Calculated properties

When NiPt2PdS8 (space group C2/m, monoclinic) is calculated with LDA (remark: doubtful: it includes the strain energy of another functional's geometry), the formation energy referenced to the R-3m phases of Pt3NiS8 and Pd3NiS8 is -0.456 meV per atom.

We ran LDA on NiPtPd2S8 (space group C2/m, monoclinic) (remark: doubtful: it includes the strain energy of another functional's geometry) and found that its formation energy referenced to the R-3m phases of Pt3NiS8 and Pd3NiS8 is -0.21 meV per atom.